Q: What does r2SCAN+rVV10 give for Bi-site Re in monoclinic BiSbTe3 (P2/m, no. 10) (ordered alloy)?
A: The distance from the Re atom to its nearest neighbour, Te (charge +1) is 2.74 Å, the displacement of the Re atom from the lattice site (charge +1) is 0.26 Å, the distance from the Re atom to its nearest neighbour, Te (charge 0) is 2.69 Å, the displacement of the Re atom from the lattice site (charge 0) is 0.23 Å, the distance from the Re atom to its nearest neighbour, Te (charge -1) is 2.68 Å and the displacement of the Re atom from the lattice site (charge -1) is 0.19 Å.